First-principles data

formula	system	theory	remark	segregation energy relative to a substitutional site in bulk Al3Sc (negative = favorable segregation) [eV]
Mg atom occupying one Al site at a Σ11 (113)/[1-10] symmetric tilt grain boundary in Cu3Au-type Al3Sc	substitutional at the most open Al site, one solute per 1.11 nm²	r2SCAN	not checked against measurements	-0.16